Simulation summary

compound	space group	case	method	remark	result
low-density a-InGaZnO₄ (ρ = 5.53 g/cm³)	-	O atom (bonded to 1 In, 2 Ga and 1 Zn at 1.90 to 2.17 Å) (the lower in coupling of 2 such), melt-quench model no. 5, without defects	HSE06 on r²SCAN geometries	such values missed their lab check; a learned potential made the glass	¹⁷O C_Q -2.31 MHz
amorphous InGaO_x (In/Ga = 3/1)	-	O atom (bonded to 3 In at 2.07 to 2.18 Å), melt-quench model no. 2, without defects	HSE06 on r²SCAN geometries	such values missed their lab check; a learned potential made the glass	¹⁷O C_Q 2.91 MHz
W(110) (clean surface)	-	reaction HfCp(NMe2)3 → C11H22HfN3* + H* (by C-H scission; HfCp(NMe2)3 = (cyclopentadienyl)tris(dimethylamido)hafnium) at a full inhibitor layer of 1,2,4-triazole (bound by triazole → C2H3N3*; 2.7 per nm²), less one molecule per cell,, 1.48 nm² surface unit cell	r²SCAN+rVV10	not checked against measurements	energy of the transition state with respect to the separated reactants -1.83 eV; ETS − EIS, with the adsorbed state as initial state (IS) 0.62 eV; inhibitor-induced shift in transition-state energy (inhibited minus uninhibited surface, each at its best site) 1.38 eV; final-state energy with products adsorbed, relative to reactants at infinite separation -3.29 eV
an adlayer of CN on Al-terminated Al3Ti(110)	-	1.4 nm² cell	rev-vdW-DF2	the surface itself rearranges; lies above a mixture of thinner and denser layers in rev-vdW-DF2	work function of the adsorbate-covered surface at 5.7 per nm² 4.73 eV
the gas-phase reaction GeH3Ph → GeH2 + C6H6	-	-	transition-state theory on PBE0-D3(BJ)	not checked against measurements	base-10 logarithm of the high-pressure limiting rate constant (in s⁻¹) at 200 °C -12.1; base-10 logarithm of the high-pressure limiting rate constant (in s⁻¹) at 300 °C -7.6; base-10 logarithm of the high-pressure limiting rate constant (in s⁻¹) at 400 °C -4.5
SiGe (space group F-43m) doped with 8.7×10²⁰ cm⁻³ N occupying 3.7% of the Si sublattice	-	neutral dopants arranged periodically in an ordered alloy, fixed undoped r2SCAN cell, without spin-orbit interaction	TASK on r²SCAN geometries	not checked against measurements	energy separation of the L valley from the lowest conduction band minimum in the undoped crystal 0.541 eV; L-valley energy shift with respect to the CB edge due to doping 0.177 eV
ruthenium aluminide	#221	palladium substitutional on aluminum (PdAl)	r²SCAN	-	defect relaxation volume (216-site supercell) 2.7 Å^3; shortest defect–Ru distance 2.61 angstrom; Bader charge on the Pd point-defect atom -0.32 e
gaseous CS2	-	name: carbon disulfide	binary-encounter-Bethe (BEB) theory on Hartree-Fock orbitals with an ωB97M-V threshold	not checked against measurements	electron energy at the ionization cross section maximum 64 eV
the aqueous cleavage of the Ge-Si bond of Ge(SiH3)(OH)2-SiH3 (a cluster model of SiGe) by H3PO4	-	3 further explicit waters, etchant at 1 mol/L, direct path with no adduct	r²SCAN-D4/SMD//B3LYP-D4	this method missed its lab check	ΔG(separated reactants → reactant complex) at 25 °C 5.5 kJ mol⁻¹; Gibbs free energy of the intermediate (bond cleaved, new group on the central atom) relative to the separated reactants at 25 °C 140.5 kJ mol⁻¹; Gibbs free energy of TS2 (2 H transfers) relative to the separated reactants at 25 °C 135.6 kJ mol⁻¹; G(product complex) − G(separated reactants) at 25 °C -12.4 kJ mol⁻¹
one W atom on free-standing monolayer 1H-WS2 with two neighbouring empty S columns	-	-	RPBE on r²SCAN+rVV10 geometries	not checked against measurements; leaving the opening costs more	penetration barrier through the sheet from the landing site 2.23 eV
Si(100)-(2×1), with one H on each dimer atom	-	etch step H2O2(g) → H2O (near the surface, with no covalent bond to it) + O (on a further Si and a further Si), with the surface's Si-Si parted (the first reaction of H2O2 near the Si-Ge back bond of (*Ge)2(*SiH)SiH; Ge in place of two of the site's Si neighbours), 1.18 nm² cell	RPBE//r²SCAN+rVV10	r2SCAN+rVV10 missed its lab check on barriers; another bond may react more easily	forward activation barrier starting from the adsorbed reactant 0.81 eV; ETS − E_separated reactants 0.95 eV; barrier height for the reverse reaction 4.92 eV; overall barrier height, max(Ej − Ei) for state j after state i 0.95 eV
Pca2_1 Hf₀.₅Zr₀.₅O₂:(Al,Ce) with 6.25% Al and 3.12% Ce on the cation sublattice and 1.56% charge-compensating V_O on the O sublattice	-	stress-free, single Zr₁₅Hf₁₄Al₂CeO₆₃ special quasirandom structure, collective polarization reversal through the nonpolar tetragonal intermediate	HSE06 on r²SCAN+rVV10 geometries	not checked against measurements; the tetragonal structure is distorted	polarisation switching barrier 26.9 meV per formula unit
amorphous InZnO_x (In/Zn = 5/1)	-	Zn atom (bonded to 5 O at 1.98 to 2.24 Å), melt-quench model no. 1, without defects	HSE06 on r²SCAN geometries	such values missed their lab check; a learned potential made the glass	⁶⁷Zn NMR quadrupolar coupling parameter C_Q -19.0 MHz
alpha-Al2O3	R-3c	interstitial W, charge +1, spin 1/2, about Ci symmetry, nucleus: Al with 6 O at 1.83 to 1.98 Å, 3.69 Å from the atom with the most spin, mean of 2 alike	PBEsol on HSE06 geometries	-	net unpaired spin inside the atomic Voronoi polyhedron 0.001 electrons
reaction Rh(acac)3(g) + Al(C2H5)3(g) → RhAl(s) + 3 CH3CHO(g) + 6 C2H4(g) + 3 CO(g)	-	acac: acetylacetonate	ωB97M-V with measured sublimation enthalpies and rev-vdW-DF2's formation energy of the solid	this method missed its lab check	298 K reaction enthalpy 4.45 eV
AlN(10-10), with one OH on each top Al and one H on each top N, after replacing 1.1 OH per nm² by F	-	reaction OH(surface) + HF(g) → F(surface) + H2O(g), surface unit cell of 0.93 nm²	r²SCAN+rVV10	not checked against measurements; the starting surface has a lower form	coverage-averaged reaction energy, 0 → this coverage -0.44 eV